Computed values

formula & symmetry & system & theory & CBM depth below vacuum [eV] & lab value \\
\hline
SnPtS$_4$ & C2/m, No. 12 & sheet, 2L & hybrid DFT (HSE06) & 4.78 & - \\
(0 0 1)-oriented rock-salt LiCl surface & - & t$_{film}$ = 12.7 Å & HSEsol & 0.96 & - \\
(11$\bar{2}$0) ordered In$_{0.25}$Ga$_{0.25}$Al$_{0.5}$P surface & P3m1 & slab thickness = 9.8 Å & DFT (PBE) & 3.80 & - \\
(1 1 0)-oriented PbCl$_2$ surface & Fm$\bar{3}$m, No. 225 & t$_{film}$ = 12.2 Å & DFT (PBEsol) & 3.38 & - \\
(11$\bar{2}$0)-oriented InGaAsBi surface & R3m, No. 160 & t$_{film}$ = 6.6 Å & DFT (r2SCAN) & 4.28 & - \\
(1 1 0)-oriented Na$_3$Bi surface & Fm$\bar{3}$m, No. 225 & t$_{film}$ = 10.8 Å & hybrid DFT (HSE06) & 3.10 & - \\
zinc-blende AlP & F-43m & (110) surface, 9.7 Å film & hybrid DFT (HSE06) & 4.49 & - \\
wurtzite CdS & P63mc & (11-20) surface, 6.3 Å film & PBE0@PBE & 3.53 & CdS (P63mc): electron affinity = 4.5 eV (n-type) \\